DFT results

FeSi in Pm3̄m, Ge at infinite dilution / r²SCAN / heat of solution of Ge on Si's site 1.09 eV / heat of solution of Ge on Si's site at saturation 1.09 eV / change of volume by one atom of Ge on Si's site 3.1 Å³